Formula  System  Theory  Remark  Mean initial-state In 1s binding-energy shift (of the 10 bonded to 5 O, relative to the mean of all) [eV]  Mean initial-state In 1s binding-energy shift (of the 7 bonded to 6 O, relative to the mean of all) [eV]
amorphous indium-zinc oxide (1:3 In:Zn)  18 In atoms, undefected host, quenched structure no. 7  r2SCAN meta-GGA  not checked against measurements; a learned potential made the glass  -0.04  0.03